Computed values

When BrMn₂Sb [R-3m] is calculated with r²SCAN+rVV10, the conduction-band effective mass is 0.42 mₑ.
When Ca2Ga2O5 [Ima2] is calculated with r²SCAN, the conduction-band effective mass is 0.34 mₑ.
We ran r²SCAN on Ag4SiO4 [P42/n] and found that its conduction-band effective mass is 0.84 mₑ.
When barium hafnium tin oxide (Ba₂HfSnO₆) [P4/mmm] (carriers: electrons) is calculated with HSE06 with spin-orbit coupling where it matters, the conduction-band effective mass is 0.37 mₑ.
When rhombohedral CdO₃Sn is calculated with r²SCAN, the conduction-band effective mass is 0.22 mₑ.
When Mg₄P₂Te [R-3m] is calculated with r²SCAN, the conduction-band effective mass is 0.30 mₑ.
We ran r²SCAN on lithium thallium oxide (LiTlO) [Pmmn] and found that its conduction-band effective mass is 0.47 mₑ.
We ran r²SCAN+U+rVV10 on chromium oxide (Cr₂O₃) [R-3c] and found that its conduction-band effective mass is 2.90 mₑ.
When ilmenite-type MgO₃Ti is calculated with r²SCAN, the conduction-band effective mass is 5.07 mₑ.
We ran r²SCAN on LiHfON [Pmmn] and found that its conduction-band effective mass is 0.41 mₑ.
We ran r²SCAN on Ac3GaO6 [P21/c] and found that its conduction-band effective mass is 0.34 mₑ.
We ran r²SCAN on yttrium indium oxide (Y₃InO₆) [Ia-3] and found that its conduction-band effective mass is 0.39 mₑ.